First-principles data

| formula | case | functional | remark | result |
|---|---|---|---|---|
| surface of amorphous HfO2, initially clean, with HF adsorbed at an areal density of 0.8 nm⁻² | surface unit cell of 1.20 nm² | r²SCAN+rVV10 | one patch of a glass that a learned potential made | mean Bader charge (added F bonded to 1 Hf) -0.72 e; mean F-Hf bond length (added F bonded to 1 Hf) 1.908 Å |
| a rearranged form of bare β-Ga2O3(010), after replacing 0.7 O per nm² by 2 Cl each | 1.37 nm² cell | r²SCAN+rVV10 | a rebuilt layer, which a real surface needn't reach | mean Bader charge (added Cl bonded to 2 Ga) -0.58 e; mean Cl-Ga bond length (added Cl bonded to 2 Ga) 2.377 Å |
| α-cristobalite SiO2(101) with 4.9 single silanols per nm², after adsorbing 2.5 HCl per nm² | 1.63 nm² cell | r²SCAN+rVV10 | - | mean Bader charge (added Cl held by hydrogen bonds alone) -0.69 e |
| HCl-adsorbed MgO(100) (surface density 5.7 HCl nm⁻², no preadsorbed species) | surface unit cell of 1.41 nm² | r²SCAN+rVV10 | a rebuilt layer, which a real surface needn't reach | mean Bader charge (added Cl bonded to 2 Mg) -0.85 e; mean Cl-Mg bond length (added Cl bonded to 2 Mg) 2.431 Å |
| clean Cu(110) surface after uptake of 2.8 H atoms/nm² | surface unit cell of 0.72 nm² | r²SCAN+rVV10 | - | mean Bader charge (added H bonded to 3 Cu) -0.30 e; mean H-Cu bond length (added H bonded to 3 Cu) 1.729 Å |
| H-passivated Si(111) slab, one H per top Si atom, with 0.9 HCl per square nanometre adsorbed on it | surface unit cell of 1.15 nm² | r²SCAN+rVV10 | a rebuilt layer, which a real surface needn't reach | mean Bader charge (added H bonded to 1 Si) -0.68 e; mean H-Si bond length (added H bonded to 1 Si) 1.498 Å |
| clean Al(110) surface after uptake of 2.2 S atoms/nm² | surface unit cell of 0.90 nm² | r²SCAN+rVV10 | - | mean Bader charge (added S bonded to 3 Al) -1.60 e; mean S-Al bond length (added S bonded to 3 Al) 2.375 Å |
| HF-adsorbed GaN(10-10) (surface density 9.1 HF nm⁻², no preadsorbed species) | surface unit cell of 0.99 nm² | r²SCAN+rVV10 | a rebuilt layer, which a real surface needn't reach | mean Bader charge (added H bonded to 1 N) 0.47 e; mean H-N bond length (added H bonded to 1 N) 1.029 Å |
| TiN(100) slab, initially bare, with O surface coverage of 2.8 atoms per square nanometre | surface unit cell of 0.71 nm² | r²SCAN+rVV10 | a rebuilt layer, which a real surface needn't reach | mean Bader charge (added O bonded to 1 Ti) -0.91 e; mean O-Ti bond length (added O bonded to 1 Ti) 1.624 Å |
| clean Mo(110) surface after uptake of 21.5 H atoms/nm² | surface unit cell of 0.84 nm² | r²SCAN+rVV10 | - | mean Bader charge (added H bonded to 2 Mo) -0.36 e; mean H-Mo bond length (added H bonded to 2 Mo) 1.873 Å |
| clean Ni(100) surface after uptake of 4.2 H atoms/nm² | surface unit cell of 0.96 nm² | r²SCAN+rVV10 | a rebuilt layer, which a real surface needn't reach | mean Bader charge (added H bonded to 3 Ni) -0.30 e; mean H-Ni bond length (added H bonded to 3 Ni) 1.706 Å |
| hydroxylated bixbyite In2O3(111) (3.4 bridging OH nm⁻²) after exchange of 0.6 OH nm⁻² for Br | surface unit cell of 1.78 nm² | r²SCAN+rVV10 | - | mean Bader charge (added Br bonded to 2 In) -0.64 e; mean Br-In bond length (added Br bonded to 2 In) 2.858 Å |
| a rearranged form of fluorinated rutile TiO2(110), with terminal F and bridging F, after replacing 3.5 O per nm² by 2 F each | 1.15 nm² cell | r²SCAN+rVV10 | a rebuilt layer, which a real surface needn't reach; sensitive to the slab's thickness | mean Bader charge (added F bonded to 1 Ti) -0.58 e; mean F-Ti bond length (added F bonded to 1 Ti) 1.748 Å |
| rearranged NH2/NH-terminated amorphous Si3N4 after adsorption of 1.7 HF/nm² | surface unit cell of 1.16 nm² | r²SCAN+rVV10 | a rebuilt layer, which a real surface needn't reach; one patch of a glass that a learned potential made | mean Bader charge (added F bonded to 1 Si) -0.89 e; mean F-Si bond length (added F bonded to 1 Si) 1.605 Å |
| reorganized amorphous Al2O3 surface with OH termination after HF adsorption to a coverage of 5.4 nm⁻² | surface unit cell of 1.11 nm² | r²SCAN+rVV10 | a rebuilt layer, which a real surface needn't reach; one patch of a glass that a learned potential made | mean Bader charge (added H bonded to 1 O) 0.64 e; mean H-O bond length (added H bonded to 1 O) 0.983 Å |
| Br-substituted, initially bare wurtzite ZnO(10-10) (1.5 O nm⁻² removed, 2 Br added per O removed) | surface unit cell of 1.34 nm² | r²SCAN+rVV10 | - | mean Bader charge (added Br bonded to 2 Zn) -0.53 e; mean Br-Zn bond length (added Br bonded to 2 Zn) 2.485 Å |
| AlN(10-10), with one F on each top Al and one H on each top N, after adsorbing 4.3 HF per nm² | surface unit cell of 0.93 nm² | r²SCAN+rVV10 | a rebuilt layer, which a real surface needn't reach | mean Bader charge (added H bonded to 1 N) 0.42 e; mean H-N bond length (added H bonded to 1 N) 1.022 Å |
| Cl-covered Ge(100) at 4.7 Cl atoms/nm², starting from the clean p(2×2) buckled-dimer surface | surface unit cell of 1.28 nm² | r²SCAN+rVV10 | - | mean Bader charge (added Cl bonded to 1 Ge) -0.52 e; mean Cl-Ge bond length (added Cl bonded to 1 Ge) 2.159 Å |
| HBr/m-ZrO2(-111) at a coverage of 1.5 HBr per nm², starting from the clean surface | surface unit cell of 1.33 nm² | r²SCAN+rVV10 | - | mean Bader charge (added Br bonded to 1 Zr) -0.70 e; mean Br-Zr bond length (added Br bonded to 1 Zr) 2.764 Å |